Computed values

compound & symmetry & system & functional & remark & result \\
\hline
amorphous In-Ga-Zn oxide (In:Ga:Zn = 2:2:1) & - & O atom (of a hydroxyl; neighbours Zn at 2.00 Å (which has 4 O), In at 2.18 Å (6 O); H at 0.976 Å; 0.98 Å from the defect) at interstitial H (charge +1; as a hydroxyl; nearest metals Zn at 2.4 Å, Zn at 2.4 Å, In at 2.7 Å, In at 3.4 Å and Ga at 3.5 Å) & DFT (r2SCAN) & not checked against measurements; a learned potential made the glass; without the cell's charged background, about 0.2 eV higher per unit of positive charge; with the core hole its sign may differ & initial-state ΔBE(O 1s) vs. the O mean in the defect-free film 0.47 eV; ΔE$_B$(O 1s, initial state) with respect to the same site in the defect-free cell 1.09 eV \\
reaction Ni(tmeda)Cl2* + H* → Ni(tmeda)Cl* + HCl* on Ni-terminated δ-Ni2Si(100) (axes b < a < c) & - & tmeda: tetramethylethylenediamine & harmonic transition-state theory on optB88-vdW//rev-vdW-DF2 & the same calculation in rev-vdW-DF2 missed its lab check on barriers; only an estimate, as no saddle converged & log10 k$_{fwd}$ (s⁻¹ per site, unit coverages) at 200 °C 3.7; log10 k$_{fwd}$ (s⁻¹ per site, unit coverages) at 300 °C 5.6; log10 k$_{fwd}$ (s⁻¹ per site, unit coverages) at 400 °C 7.0; base-10 logarithm of the per-site reverse rate constant in s⁻¹ at 300 °C and unit coverages 2.8 \\
reaction Rh(EtCp)(CO)2(g) + 16 H2O(g) → Rh(s) + 9 CO2(g) + 41/2 H2(g) & - & - & ωB97M(2) with measured sublimation enthalpies & the same calculation in ωB97M-V missed its lab check & ΔH$_r$ at 298 K 5.81 eV \\
loss of one H atom from adsorbed CH$_2$CHC to the Ni/Si-terminated NiSi(111) surface, leaving CHCHC* and H* & - & - & optB88-vdW//rev-vdW-DF2 & the same calculation in rev-vdW-DF2 missed its lab check & activation energy from the adsorbed reactant 1.13 eV \\
amorphous form of Ga$_2$O$_3$ & - & O atom (bonded to 4 Ga; 2.67 Å from the defect) at an O vacancy holding one H (charge +1; as H on metal; the missing O was bonded to 3 Ga; nearest metals Ga at 1.7 Å, Ga at 2.0 Å, Ga at 2.0 Å, Ga at 2.9 Å and Ga at 3.1 Å) & HSE06 on r²SCAN geometries & such values missed their lab check; a learned potential made the glass & nuclear quadrupole coupling constant C_Q of ¹⁷O 3.77 MHz \\
Li$_2$PdH$_2$ & I4/mmm, #139 & DFT-r2SCAN optimised crystal structure & r²SCAN + spin-orbit coupling + Boltzmann transport with a constant relaxation time & the same calculation in r2SCAN missed its lab check on Hall coefficients for a constant mean free path; so anisotropic that a polycrystal's value can lie far from the mean & ordinary low-field Hall coefficient R$_H$ for B ∥ a at 295 K (negative for electrons) -4.25 ×10⁻¹⁰ m³/C; initial slope dρ_H/dB of the ordinary Hall resistivity at 295 K for B ∥ c (negative if electron-like) -6.09 ×10⁻¹⁰ m³/C; directionally averaged low-field Hall coefficient R$_0$ at T = 295 K -4.87 ×10⁻¹⁰ m³/C \\
the gas-phase reaction OsCp2 → OsCp + Cp & - & - & ωB97M(2)//PBE0-D3(BJ) & not checked against measurements & DH_298 (bond dissociation enthalpy) 678.5 kJ/mol \\
bare Mo(110) versus amorphous SiO2 with 4.1 OH per nm² & - & initial uptake of HfCl4 after the inhibitor acetylacetone (enol) (100 Pa; a layer with a one-molecule gap in each cell wherever it stays), precursor at 10 Pa & transition-state theory on rev-vdW-DF2//r²SCAN+rVV10 (no better than guessing on published processes) & this method missed its lab check on sticking probabilities; first steps on ideal surfaces, not a film's selectivity; one patch of a glass that a learned potential made; the limits are for a further step that takes 1 s or no time; the slab has a lower form; this approach missed its lab check on selectivity; uptake on Mo(110) may be too low & lower estimate of log10 of the relative uptake rate, Mo(110) vs. SiO$_2$, at T = 150 °C -2.2; lower estimate of log10 of the relative uptake rate, Mo(110) vs. SiO$_2$, at T = 250 °C -4.6; lower estimate of log10 of the relative uptake rate, Mo(110) vs. SiO$_2$, at T = 350 °C -6.0; upper limit of log10 of the uptake rate on Mo(110) over that on SiO$_2$ at 150 °C 0.1; upper limit of log10 of the uptake rate on Mo(110) over that on SiO$_2$ at 250 °C 0.4; upper limit of log10 of the uptake rate on Mo(110) over that on SiO$_2$ at 350 °C 1.0 \\
the gas-phase dissociative ionization e⁻ + GeHBr3 → GeBr3 + H⁺ + 2 e⁻ & - & - & CCSD(T)//ωB97X-D3(BJ) & not checked against measurements & thermochemical threshold at 0 K 16.83 eV \\
a-In–Ga–Zn–O with cation ratio In:Ga:Zn = 4:1:1 & - & In atom (bonded to 5 O; 3.33 Å from the defect) at interstitial H (charge +1; as a hydroxyl; nearest metals Ga at 2.4 Å, In at 2.7 Å, In at 2.7 Å, Ga at 2.9 Å and Ga at 3.1 Å) & HSE06 on r²SCAN geometries & such values missed their lab check, which had only other elements; a learned potential made the glass & C_Q(¹¹⁵In) -169 MHz \\
Pd at the coincidence interface of Cu(111) with bcc Ta(110) & - & substituting on the most compressed Cu site, one solute atom per 0.78 nm², matched at 14:10 surface cells, rotated by 10.2°, Ta strained by 3.1% and -2.7% & DFT (r2SCAN) & not checked against measurements; an idealized interface, with no sites tried inside the Ta & segregation energy from substitutional solution in bulk copper (negative when the solute is bound) 0.10 eV \\
gaseous SnCpCl3 & - & name: trichloro(cyclopentadienyl)tin & binary-encounter-Bethe (BEB) theory on Hartree-Fock orbitals with an ωB97M-V threshold & not checked against measurements & 70 eV total electron ionisation (EI) cross-section 22.4 Å²; 100 eV total electron ionisation (EI) cross-section 21.6 Å²; 200 eV total electron ionisation (EI) cross-section 16.8 Å²; 500 eV total electron ionisation (EI) cross-section 9.71 Å²; 1000 eV total electron ionisation (EI) cross-section 5.85 Å² \\
the product complex of the gas-phase reaction Hf(MeCp)2(CH3)2 + HOSiH2OSiH2OH → Hf(OSiH2OSiH2OH)(MeCp)(CH3)2 + MeCpH & - & singlet; second reactant: a molecular model of a pair of neighbouring silanols; surface modeled: silica; MeCpH: 1-methylcyclopentadiene & PBE0-D3(BJ)//ωB97X-D3(BJ) & not checked against measurements & H − H(separated reactants) at 298 K -53.7 kJ/mol \\
gas-phase conversion of AlF$_3$ to AlF$_2$I via protonolysis by HI with release of HF & - & - & ωB97M-V//ωB97X-D3(BJ) & this method missed its lab check on activation energies; the saddle lies below the separated products & H(TS) − H(separated reactants) at 298 K on the singlet (S = 0) surface -5.2 kJ/mol \\
gas-phase ion-pair formation e⁻ + nBuOH → CH3CH2CH2CHOH⁺ + H⁻ + e⁻ & - & parent molecule: 1-butanol & ωB97M-V//ωB97X-D3(BJ) & not checked against measurements & thermochemical threshold at 0 K 9.60 eV \\
low-density amorphous structure of InGaZnO$_4$ at 5.53 grams per cubic centimetre & - & Zn atom (bonded to 4 O; 3.77 Å from the defect) at an O vacancy holding one H (charge -1; as H on metal; the missing O was bonded to 3 In and 1 Zn; nearest metals In at 1.7 Å, Zn at 2.0 Å, In at 2.5 Å, In at 2.7 Å and In at 2.8 Å) & LAK on r²SCAN geometries & such values missed their lab check; a learned potential made the glass; it may ionize in a larger cell; metals trap two of the electrons, and in HSE06 such forms are almost never as stable as charge +1; the sign means little, as η is near 1 & ⁶⁷Zn NMR quadrupolar coupling parameter C_Q -21.2 MHz \\